Crystal  Case  Method  Remark  log10 of the Mo(110)/SiO$_2$ uptake rate ratio at 150 °C  log10 of the Mo(110)/SiO$_2$ uptake rate ratio at 250 °C  log10 of the Mo(110)/SiO$_2$ uptake rate ratio at 350 °C
bare Mo(110) versus amorphous SiO2 with 4.1 OH per nm²  initial uptake of Mo(CO)6 after the inhibitor aniline (100 Pa; a full layer wherever it stays), precursor at 10 Pa  transition-state theory on rev-vdW-DF2//r²SCAN+rVV10 (no better than guessing on published processes)  this method missed its lab check on sticking probabilities; first steps on ideal surfaces, not a film's selectivity; one patch of a glass that a learned potential made; the slab has a lower form; this approach missed its lab check on selectivity; uptake on Mo(110) may be too low  -7.6  -6.8  -6.4